K3TaNb2O9 (space group Amm2) / HSE / calculated largest spacing between adjacent energy levels near the Fermi level 3.386 eV / calculated highest occupied to lowest unoccupied eigenvalue gap 3.386 eV
Sr3As4(010) slab (space group Fdd2, orthorhombic), thickness t = 8.9 Å / GGA-PBEsol / electron affinity (EA) 2.67 eV